First-principles data

AuBaGeSi$_{2}$Sr (Fmmm, orthorhombic) by r2SCAN → EFG asymmetry parameter η at the Si site 0.36